Calculated properties

## a free-standing (101) film of 8 cation layers cut from polar orthorhombic (Pca21) HfO2, polar axis c, 1×2 cell, with 3 × (OH⁻ added on the positive face and H⁺ added on the negative face) per 73 Å² cell
r²SCAN+rVV10 results
remark: not checked against measurements; includes the effect of the field from its faces' net charge
half the slab's total excess 2D stress along the 5.01 Å lattice vector (tensile positive): 0.73 N/m
excess stress per surface transverse to the 5.01 Å cell edge (positive values tensile): 6.16 N/m
absolute in-plane excess shear stress per surface parallel to the 5.01 Å cell edge: 0.37 N/m

## Si(001)-(2×1)-Cl surface, reaction Ge (second layer) + Si (top layer) → Ge (top layer) + Si (second layer) (direct exchange between the top two layers; the two bonded atoms swap places directly, with no adatom or vacancy to help), 2.36 nm² surface cell
r²SCAN+rVV10 results
remark: not checked against measurements
energy of reaction: 0.35 eV

## silver–tantalum neutral-atom pair in isolation, lowest state found, referenced to the free atoms
scalar-relativistic Hartree-Fock results
remark: not checked against measurements; lacks spin-orbit coupling, which matters here
V(r = 1.1 Å): 154.4 eV
V(r = 1.2 Å): 98.77 eV
V(r = 1.3 Å): 64.06 eV
V(r = 1.4 Å): 42.24 eV
V(r = 1.5 Å): 28.20 eV
V(r = 1.6 Å): 19.12 eV

## freestanding (001)-oriented Hf0.5Zr0.5O2 thin film 6 cation layers thick, cut from the ferroelectric orthorhombic Pca2_1 phase, P along c, Hf and Zr ordered on alternate planes, 1×2 in-plane supercell, transfer of 1 O²⁻ per 53 Å² from the negative side to the positive side
one-shot HSE06 on r²SCAN+rVV10 orbitals and geometries results
remark: not checked against measurements; it may have no barrier to the lower form; only metastable
surface energy σ (mean of both faces): 1.8 J/m^2
energy difference E − E_m (m: bulk monoclinic P21/c phase): 558.2 meV per cation